Simulation summary

O-covered Mo(110) (0.50 ML, threefold sites, 2×1), surface Mo atom (bonded to O and 10 Mo, and to O of the adsorbate; 1.1 Å below the adsorbate-free surface's top heavy atom; one of 2 alike) beside intact adsorbed Si(OEt)4, coverage 0.89 per nm² by r2SCAN+rVV10 (remark: at best metastable, as a reacted form is lower) → interatomic distance between bonded Mo and O atoms 2.07 angstrom, shortest Mo–Mo bond length 2.60 angstrom, upper end of the Mo–Mo bond-length range 3.19 angstrom, interatomic distance of the Mo-O bond (substrate to adsorbate) 2.51 angstrom